[rev-vdW-DF2] single Rh-for-Sc substitution 2.6 Å under the mixed Al–Sc termination of Al₃Sc(111): z(Rh) − z(top atoms of clean surface) = -2.94 angstrom, Rh displacement from the ideal lattice site = 0.45 angstrom, Rh–Al NN distance = 2.51 angstrom, Bader charge of the rhodium atom = -2.24 e, largest shift in a host atom's position = 0.22 angstrom
[rev-vdW-DF2] Rh in place of one Ni atom 0.2 Å below the Al/Ni-terminated NiAl(110) surface: z(Rh) − z(top atoms of clean surface) = -0.12 angstrom, Rh displacement from the ideal lattice site = 0.07 angstrom, Rh–Al NN distance = 2.47 angstrom, Rh–Ni NN distance = 2.88 angstrom, Bader charge of the rhodium atom = -2.23 e, largest shift in a host atom's position = 0.04 angstrom